DFT results

| Compound | System | Functional | Remark | Result |
|---|---|---|---|---|
| C-doped AlAs (F-43m, 3.4×10²⁰ cm⁻³, 1.56% of Al sites substituted) | neutral dopants in a periodic supercell, undoped r2SCAN lattice parameters, without SOC | DFT (r2SCAN) | not checked against measurements | carbon character of the conduction band edge 2.9 %; conduction-band-edge spin splitting ΔEc (minority − majority) 0.013 eV |
| NO-covered Al/Ru-terminated RuAl(110) | slab cell with a surface area of 1.01 nm² | optB88-vdW//rev-vdW-DF2 | not checked against measurements; lies above a mixture of thinner and denser layers in rev-vdW-DF2 | average E_ads at 14.8 adsorbates/nm², negative for exothermic adsorption -1.78 eV |